compound	space group	functional	hole effective mass mh* harmonically averaged over directions [m₀]	enthalpy of mixing ΔH_mix from the F-43m end members SiC and SnC [meV/atom]	G_Hill [GPa]	Hill-averaged Young's modulus [GPa]	max. Γ phonon freq. (computed cell) [cm^-1]	Voigt-Reuss-Hill Poisson ratio ν_VRH
Sn2SiC3	Imm2, #44	DFT (LDA)	0.361	48.19	114.7	277.8	798.8	0.211